First-principles data

compound & space group & theory & result \\
\hline
cubic Y3GaN & Pm-3m & LDA (VWN) & DOS within ~0.4 eV of E_F 0.372 states/eV per atom \\
PdGa & Pm-3m & PET-OMat-S (machine-learned potential) & bulk elastic modulus 129 GPa \\
SrZrAs2 & P63/mmc & SevenNet-0 (machine-learned potential) & mean atomic volume 25 Å^3/atom \\
tetragonal Rb2LaReN4 & I-4 & PBEsol & mean atomic volume 21 Å^3/atom \\